Computed values

Formula; Symmetry; System; Method; Remark; Change in defect formation energy at +2% biaxial strain in the (001) plane, most favorable orientation, charge state -1, Fermi level at the VBM [meV]; Formation enthalpy change of the defect in charge state -1 with uniaxial loading along [110] to +1% strain, preferred orientation, Fermi energy at the valence-band edge [meV]
diamond cubic Si; Fd-3m, No. 227; silicon–gold complex (Si_i–Au_Si), global-minimum configuration found for each charge state; HSE06; it may have changed its form; -507; -172